Calculated properties

Task: estimate the HSE06 hybrid DFT result for TiSnZrS6 (P-31c, #163) (in the unit cell of TiSnPtS6).
Answer: calculated lowest direct band-gap energy E_dir 1.645 eV

Task: estimate the optB88-vdW result for BeCu2F4 (I-42m, #121) (remark: doubtful: it includes the strain energy of another functional's geometry).
Answer: formation energy per atom -2.00 eV atom⁻¹

Task: estimate the DFT (PBEsol) result for Ba6Pt5O15 (R32).
Answer: formation energy per atom -1.64 eV atom⁻¹

Q: What does PET-MAD-S 1.6 (machine-learned potential) give for CdMg5 (P-62m, #189)?
A: The formation energy per atom is -0.04 eV atom⁻¹.